Simulation summary

Sb4SeS5, sheet by PBEsol+D3(BJ) (remark: doubtful: it includes the strain energy of another functional's geometry) -> enthalpy of mixing from the two-dimensional end members Sb₂S₃ and Sb₂Se₃ of the same structure type 0.114 meV/atom
Sb₄Se₅S, isolated sheet by HSEsol (remark: doubtful: it includes the strain energy of another functional's geometry) -> enthalpy of mixing from the two-dimensional end members Sb₂S₃ and Sb₂Se₃ of the same structure type -3.070 meV/atom